crystal  system  method  remark  result
step with initial state cyclo[C(CH(CH3)2)CH(O)CHC(CH3)CHCH]* and final state cyclo[C(CH(CH3)2)CH(O)CHC(CH2)CHCH]* + H* on Ru (0001)  -  r²SCAN+rVV10//rev-vdW-DF2  not checked against measurements  reaction energy relative to isolated adsorbed species, without coadsorbate interactions -0.68 eV
bare molybdenum(110)  reaction Mo(CO)6 → Mo(CO)5* + CO* at a full inhibitor layer of trimethoxy(phenyl)silane (bound by SiPh(OMe)3 → SiC9H13O3* + ½ H2; 1.3 per nm²), 1.54 nm² surface unit cell  optB88-vdW//r²SCAN+rVV10  not checked against measurements  reaction energy with the products still adsorbed, referenced to the separated reactants -3.18 eV
amorphous SiO2 surface with an OH density of 4.1 nm⁻²  reaction [C4H9O3P]H* + Hf(MeCp)2Me(OMe) → [C4H9O3P]Hf(MeCp)2(OMe)* + CH4 (Hf(MeCp)2Me(OMe) = methoxo(methyl)bis(methylcyclopentadienyl)hafnium) at a full inhibitor layer of butylphosphonic acid (bound by BuPO3H2 + OH* → PC4H10O3* + H2O; 3.4 per nm²), less one molecule per cell,, 1.45 nm² surface unit cell  ωB97M-V//r²SCAN+rVV10  not checked against measurements; one patch of a glass that a learned potential made; the slab has a lower form  reaction energy with the products still adsorbed, referenced to the separated reactants -2.54 eV; overall energy change of reaction from isolated reactants to isolated products -2.26 eV